Computed values

crystal; case; method; remark; lower-bound log₁₀ uptake-rate ratio, TiN(100)/SiO2, at 150 °C; lower-bound log₁₀ uptake-rate ratio, TiN(100)/SiO2, at 250 °C; lower-bound log₁₀ uptake-rate ratio, TiN(100)/SiO2, at 350 °C; log10 of the TiN(100)/SiO2 uptake rate ratio, upper limit, at 150 °C; log10 of the TiN(100)/SiO2 uptake rate ratio, upper limit, at 250 °C; log10 of the TiN(100)/SiO2 uptake rate ratio, upper limit, at 350 °C
clean TiN(100) vs. a-SiO2 with 4.1 OH/nm²; "initial uptake of tricarbonyl(1,3-cyclohexadiene)ruthenium after the inhibitor butanethiol (100 Pa; a layer with a one-molecule gap in each cell wherever it stays), precursor at 10 Pa"; transition-state theory on r2SCAN+rVV10 (no better than guessing on published processes); "this method missed its lab check on sticking probabilities; first steps on ideal surfaces, not a film's selectivity; one patch of a glass that a learned potential made; the limits are for a further step that takes 1 s or no time; the slab has a lower form; this approach missed its lab check on selectivity; uptake on SiO2 may be too low; uptake on TiN(100) is rough"; -24.9; -20.4; -17.3; -17.1; -11.7; -10.2